monoclinic BiNb₃O₉ in P2₁ (spin-restricted) was studied in r²SCANh, where its formation energy per atom equals -2.6 eV/atom.
tetragonal Zn₂AuAlS₄ in I4̄2m was studied in r2SCAN, where its theoretical density equals 4.97 g/cc, its energy relative to competing phases equals 73 meV atom⁻¹ and its atomisation energy per atom equals 3.55 eV/atom.
Within r2SCAN, cubic V₆GaSn (210) in Pm3̄ is found to have a γ_surf of 2.1 J m⁻².
Au2TiAl in Fm-3m was studied in PBEsol, where its calculated bandgap equals 0.0 eV.
tetragonal ordered W₀.₆₂₅Mo₀.₃₇₅ (104) in P4/mmm was studied in r2SCAN, where its γ_surf equals 3.4 J m⁻².
Within r2SCAN, CuAl2-type FeGe₂ (110) is found to have a ΔE_O* (r2SCAN) of 0.018 eV.
Tl4Mo5O17 in P-1 was studied in the study of doping limits (r²SCAN, against HSE06's band edges), where its n-type Fermi-level pinning position below the conduction band edge equals 0.53 eV and its p-type dopability limit above the valence band edge equals 1.23 eV.
monoclinic La₄YTe₇ (101) in C2/m was studied in r²SCAN+rVV10, where its electron work function equals 4.1 eV.
Within r2SCAN, triclinic Gd₈Lu₇ScO₂₄ in P1̄ (remark: the magnetic order is undecided) is found to have a maximum on-site magnetic moment of 6.85 μ_B, a μ_0M_s of 0.00 T and an energetic preference for ferromagnetism over the lowest-lying alternative ordering of -1 meV per magnetic atom.
Within SCAN, interstitial F (Fᵢ) in tetragonal Hf₅Si₄ in P4₁2₁2 is found to have a single-atom fluorine binding energy in the host of 2.84 eV, an effective volume of one added fluorine atom of 8.7 Å^3 and a change in total magnetic moment of the cell on adding one F atom of 0.00 μ_B.
Within r²SCAN+rVV10, monoclinic K₂Nb₃Br₉ (112̄) in C2/m is found to have a γ_surf of 0.2 J m⁻².
Within r2SCAN, triclinic K₂ZnSb(SH)S₃ in P1̄ is found to have a net magnetization of 0.0 μ_B/atom.
orthorhombic Mg₂ZnO₃ in Immm (ion: Li, by: interstitial, directions: 1) was studied in r²SCAN (on a learned potential's structures, which DFT didn't relax again where its forces were small, with any size correction from that potential's own relaxations), where its lithium interstitial migration energy along the most favorable pathway equals 1.099 eV.
Ga on Ge's site in BaGe4O9 in P321 was studied in r²SCAN, against HSE06's band edges, where its energy separation between the deepest defect level and the nearest band edge equals 1.63 eV and its energy of the defect's acceptor level (E_VBM = 0) equals 1.63 eV.
orthorhombic Mg₂HgS₃ in Fdd2 was studied in r²SCAN+rVV10, where its formation energy per atom equals -1.2 eV/atom.
Within HSE06 with spin-orbit coupling where it matters, at 300 K, orthorhombic BaNb₂O₆ in Pmma is found to have a HSE06 electron DOS mass of 1.98 mₑ.
Within the study of doping limits (r²SCAN, against HSE06's band edges), β-BiNbO₄ is found to have a p-type dopability limit above the valence band edge of 1.10 eV.
A neutral O-site vacancy (V_O) in orthorhombic Y₂CrSbO₇ in Imma was studied in HSE06, where its M_tot(with vacancy) − M_tot(pristine) equals 0.00 μ_B.
T′-phase La₂CuO₄ was studied in r2SCAN, where its surface energy for the energetically favored orientation and termination equals 0.89 J m⁻².
Within HSE06, triclinic ordered Ga₀.₂₅Al₁.₇₅Ge₂O₇ in P1 is found to have a calculated band-gap energy (incl. SOC) of 5.47 eV, a theoretical density of 4.19 g/cc and an energy relative to competing phases of 13 meV atom⁻¹.
Within r2SCAN, monoclinic Mn₆BP in C2 is found to have a maximum on-site magnetic moment of 3.28 μ_B, a μ_0M_s of 0.00 T and an absolute DOS spin polarization at E_F of 0.00 %.
The (111) surface of YAgBi2 in P4/nmm was studied in r²SCAN+rVV10, where its electron work function equals 4.1 eV.
Within r2SCAN, TaVC2 in R-3m is found to have a theoretical density of 10.49 g/cc, an energy relative to competing phases of 62 meV atom⁻¹ and an electronic DOS g(E_F) of 0.35 per eV per atom.
Within r2SCAN, monoclinic Pd₅B (010) in P2₁/c is found to have an electron work function of 5.0 eV.